Task: estimate the r²SCAN result for Pd2CuBi [P4/mmm].
Answer: width of the hyperbolic region 0.00 eV and mean imaginary dielectric constant ε₂ due to interband transitions at wavelengths of 800 to 2500 nm 45

Task: estimate the r²SCAN result for Sc<sub>3</sub>ZnC [R-3c].
Answer: calculated bandgap energy 0.0 eV

Q: What does r²SCAN+rVV10 give for C<sub>30</sub>H<sub>26</sub>Cu<sub>3</sub>N<sub>4</sub>O<sub>10</sub> [P-1]?
A: The net magnetic moment μ is 0.0 μ_B/atom.

Q: What does r²SCAN give for NiPd<sub>3</sub>Te<sub>2</sub> [Ibam]?
A: The CIELAB lightness is 73, the CIE a* is 7, the CIELAB yellow-blue coordinate b* is 6 and the C*<sub>ab</sub> is 9.

Q: What does r²SCAN+rVV10 shifted to the HSE06 gap give for C<sub>9</sub>H<sub>12</sub>Cl<sub>2</sub>CuN<sub>4</sub> [P-1]?
A: The absorption threshold for vertical transitions at α = 1 μm⁻¹ is 3.30 eV, the calculated optical absorption onset relative to E<sub>g</sub> is 0.14 eV, the absorption threshold for vertical transitions at α = 10 μm⁻¹ is 5.14 eV, the 589 nm absorption coefficient due to k-conserving transitions is 0.00 per μm and the theoretical maximum power conversion efficiency of a 0.5 μm thick solar cell from direct absorption is 1.9 %.

Q: What does r²SCAN give for V<sub>2</sub>Co<sub>2</sub>Rh [P4/mbm]?
A: The unscreened Drude plasma energy is 3.23 eV, the minimum unscreened plasma energy over polarizations is 2.54 eV, the first (lowest) plasmon energy is 11.13 eV, the total solar absorptance of an opaque surface is 36 %, the luminous transmittance T<sub>lum</sub> for a 10 nm thin film is 8 % and the width of the hyperbolic region is 0.00 eV.

Q: What does r²SCAN+rVV10 give for Fr<sub>2</sub>Tl<sub>3</sub>Cl<sub>5</sub> [C2/m]?
A: The energy above the convex hull is 52 meV per atom, the mass density is 5.58 g cm⁻³ and the spin-orbit-corrected formation energy per atom is -1.531 eV atom⁻¹.

Task: estimate the r²SCAN result for CsCOF<sub>3</sub> [P2<sub>1</sub>/c].
Answer: volume per atom 18 Å3/atom